DFT results

According to r²SCAN+rVV10, Cu$_{3}$I$_{2}$Cl [Cc, #9] has a cell volume per atom of 23.9 Å3/atom.
According to r²SCAN+U, CuFeInO$_{4}$ [Cm, #8] has a maximum magnetic moment on an individual atom of 3.83 μB and a μ_0M_s of 0.00 T.
At the r2SCAN level, NiIr$_{3}$ [Pm-3m, #221] shows a ρ$_{calc}$ of 19.48 g/cm³, an energy relative to competing phases of 80 meV atom⁻¹, an E$_{coh}$ of 6.44 eV atom⁻¹ and a DOS(E$_{F}$) of 0.90 per eV per atom.
At the PBE level, the (111) surface of YZrTe [P4/nmm] shows a surface energy per unit area of 1.02 J/m2.
At the r2SCAN level, ThTaN3 [Pm-3m] shows a cell volume per atom of 13.2 Å3/atom.
According to HSE06, Rb$_{2}$CF$_{6}$ [I-42m, #121] has a computed band-gap energy of 6.89 eV.
At the r2SCAN level, a Pt₃CuB(101̄0) slab [P3m1] shows a surface energy per unit area of 1.42 J/m2.
According to r2SCAN, Ca$_{2}$Fe$_{12}$P$_{7}$ [P-6, #174] has a cell volume per atom of 13.0 Å3/atom.